Calculated properties

lithium niobium vanadium sulfide Li₂NbVS₄ [#187] by GGA-PBEsol -> B0 88 GPa
BaTeH₆ [#5] by r²SCAN -> average volume per atom 14 A^3/atom
HgTe [P63/mmc], at 4 GPa by r²SCAN -> n at 589 nm 3.344, n at 193 nm 1.167, k at 193 nm 1.707 [observed: HgTe (F-43m) at ambient pressure: refractive index = 3.7]
Al4InGaP4As2 [Cm], +3% uniaxial strain along [001] by MACE-MPA-0 (machine-learned potential) -> average volume per atom 23 A^3/atom
intermetallic Ni₃Pd₂CuSn₂ [#6] by vdW-DF-cx (remark: doubtful: it includes the strain energy of another functional's geometry) -> formation energy -0.3 eV per atom
Sc2O3 [Pbca], +3.6% biaxial strain in the (100) plane by GW (G₀W₀@r2SCAN) -> calculated direct band gap 6.274 eV [observed: unstrained Sc2O3 (Ia-3): band gap = 6.0 eV (approximate)]
MgHg2S3 [Cc] by HSE -> calculated energy band gap 1.6 eV
V8CrMo [C2/m] by r²SCAN -> mass density 6.961 g/cc, average nearest-neighbor distance ⟨dNN⟩ 2.537 Å, length of lattice vector a 12.19 Å, lattice constant b 4.197 Å, lattice constant c 5.232 Å, lattice parameter β (conventional cell) 98.08 degrees
cesium rubidium iron fluoride Cs₂RbFeF₆ [#87], spins ferromagnetic by MGGAC -> maximum spin magnetic moment on a single atom 4.331 μ_B
zirconium vanadium tungsten nitride ZrV₂WN₂ [#99] by GAM -> density of states within about 0.4 eV of the Fermi energy 0.546 states/eV per atom
CoAu2Ni2 [I4mm] by EAM (force field) -> lowest ω_opt(Γ) (< 0 if imaginary) 68.19 cm⁻¹
Si₆CSn₄Ge [#1], -1% biaxial strain in the (010) plane by PET-MAD-S 1.6 (machine-learned potential) -> average volume per atom 22 A^3/atom